{"compound": "tetragonal RbLi₂CuSe₂", "space_group": "I4/mmm", "method": "r2SCAN+rVV10 shifted to the HSE06 gap", "real part of the refractive index at 589 nm with the electric field perpendicular to c": 2.04, "nc(589 nm)": 2.28}
{"compound": "monoclinic Sr₂PdIrO₆", "space_group": "C2/m", "method": "r2SCAN meta-GGA", "average volume per atom [A^3/atom]": 13.5}
{"compound": "monoclinic Ag₃PdCl₆F₂", "space_group": "C2/m", "method": "HSE06 hybrid DFT", "calculated band gap [eV]": 0.18}
{"compound": "tetragonal Pd₂SI₂", "space_group": "I4₁/amd", "method": "r2SCAN+rVV10", "electron occupation of the 4d subshell per palladium atom": 9.0, "occupied Pd 4d band centre relative to the VBM [eV]": -2.47, "electron occupation of the 3p subshell per sulfur atom": 4.4, "occupied S 3p band centre relative to the VBM [eV]": -4.12, "electron occupation of the 5p subshell per iodine atom": 5.1, "occupied I 5p band centre relative to the VBM [eV]": -2.52}
{"compound": "trigonal CsRbZrF₆", "space_group": "P3̄1c", "method": "r2SCAN meta-GGA", "electron occupation of the 5p subshell per cesium atom": 6.0, "occupied Cs 5p band centre relative to the VBM [eV]": -3.92, "electron occupation of the 4p subshell per rubidium atom": 6.0, "occupied Rb 4p band centre relative to the VBM [eV]": -6.44, "electron occupation of the 4d subshell per zirconium atom": 1.5, "occupied Zr 4d band centre relative to the VBM [eV]": -1.78}
{"compound": "triclinic CaLa₂CoO₆", "space_group": "P1̄", "method": "r2SCAN+U shifted to the HSE06 gap", "refractive index extrapolated to infinite wavelength": 2.26, "ion-clamped dielectric constant": 5.09, "RI at 589 nm": 2.36, "long-wavelength refractive-index anisotropy": 0.056, "birefringence (λ = 589 nm)": 0.062, "Abbe number": 14}
{"compound": "monoclinic Ca₂La₃Rh₂", "space_group": "C2/m", "method": "r2SCAN meta-GGA", "unscreened free-carrier plasma energy ħω_p [eV]": 2.39, "minimum Drude plasma frequency over polarization directions [eV]": 1.80, "lowest plasmon energy ħω_pl [eV]": 10.29, "plasmonic FOM (−Re ε/Im ε) at 633 nm": 0.26, "solar absorptance αs (opaque) [%]": 43, "visible light transmittance of a 10 nm film [%]": 33}
{"compound": "monoclinic BeH₂Br₂", "space_group": "C2/c", "method": "r2SCAN meta-GGA", "r²SCAN energy gap without spin-orbit interaction [eV]": 4.94}
{"compound": "rhombohedral zinc hexafluorozirconate (ZnZrF₆)", "space_group": "R3̄", "method": "r2SCAN shifted to the HSE06 gap", "direct absorption onset at α = 1 μm⁻¹ [eV]": 8.66, "calculated absorption onset energy minus bandgap [eV]": 0.16, "direct absorption onset at α = 10 μm⁻¹ [eV]": 8.68, "coefficient of direct absorption for 589 nm light [per μm]": 0.00, "ideal solar conversion efficiency of a 0.5 micron thick PV cell without phonon-assisted absorption [%]": 0.0}
{"compound": "monoclinic SrSn₂S₃", "space_group": "P2₁/c", "method": "r2SCAN+rVV10", "first-neighbor distance r(Sn–S) [Å]": 2.57, "first-neighbor distance r(Sr–S) [Å]": 2.92}
{"compound": "La2Rh3PtGa4", "space_group": "P-4m2", "method": "r2SCAN meta-GGA", "average volume per atom [A^3/atom]": 18.9}
{"compound": "monoclinic PbSn₂GeTe₄", "space_group": "P2/m", "method": "r2SCAN+rVV10", "distance to the convex hull [meV atom⁻¹]": 37, "crystal binding energy relative to isolated atoms [eV atom⁻¹]": 3.26, "ρ [g/cm³]": 6.88, "heat of formation with spin-orbit effects included [eV atom⁻¹]": -0.215}